Calculated properties

- diamond (C), Se_C: r2SCAN with HSE06 band edges (remark: the host's gap may be too narrow) donor level (+/0) above Ev 3.92 eV, donor level (+/0) below Ec 1.38 eV, acceptor level (0/-) above Ev 4.99 eV, acceptor level (0/-) below Ec 0.31 eV